DFT results

- SrTi$_{0.75}$Hf$_{0.25}$O$_{3}$/Bi$_{0.5}$La$_{0.5}$ScO$_{3}$ heterojunction on BaTiO$_{3}$(001): a dielectric-dependent hybrid + spin-orbit coupling (remark: this method failed a lab check: barrier for electrons) CBO (Bi0.5La0.5ScO3 − SrTi0.75Hf0.25O3) 0.864 eV